According to r²SCAN on HSE06 geometries, a Ni interstitial in baddeleyite-type hafnium oxide (charge +3, spin 1/2, about C1 symmetry, nucleus: Ni with 4 O at 1.83 Å and 2 Hf at 2.56 to 2.61 Å, part of the defect and with the most spin) (remark: not checked against measurements) has a ⁶¹Ni quadrupole coupling constant of 39.8 MHz.